First-principles data

- a-SiO2 in the dried state (surface concentration of free OH: 1.4/nm²) with Si sites that are strained and exposed, reaction MoOCl4 → MoOCl4* (with its Mo=O added across a bond of the surface's Si, which opens), 1.45 nm² cell: r2SCAN+rVV10 (remark: this method missed its lab check on barriers; one patch of a glass that a learned potential made; the slab has a lower form) activation barrier (from the adsorbed state) 0.49 eV, transition-state energy (relative to the separated reactants) -0.39 eV
- gas-phase dissociation RhCp(C2H4)(CO) → RhCp(C2H4) + CO: PBE0-D3(BJ)//ωB97X-D3(BJ) (remark: not checked against measurements) bond dissociation energy at 0 K 2.24 eV